First-principles data

| crystal | symmetry | method | compression modulus [GPa] |
|---|---|---|---|
| MgGa2SiAs4 | I-42m | r2SCAN | 69 |
| Ge₂Sb₂Po₅ | P3̄m1, no. 164 | r2SCAN+D4 | 40 |